First-principles data

We ran HSE06 on an AgCu5(110) slab (space group Amm2) (slab thickness = 6.7 Å) and found that its average DOS within approximately ±0.2 eV of the Fermi level is 0.262 states/eV per atom.
When a Sr2Ag6Sn(11-20) slab (space group P-3m1) (slab thickness = 11.9 Å) is calculated with r2SCAN+D3(BJ)-ATM, the average DOS within approximately ±0.2 eV of the Fermi level is 0.365 states/eV per atom.
When Sn4SbP2 (space group R-3m) is calculated with optB88-vdW, the average DOS within approximately ±0.2 eV of the Fermi level is 0.357 states/eV per atom.
When CaZn3Al (space group I4mm) is calculated with SOGGA, the average DOS within approximately ±0.2 eV of the Fermi level is 0.414 states/eV per atom.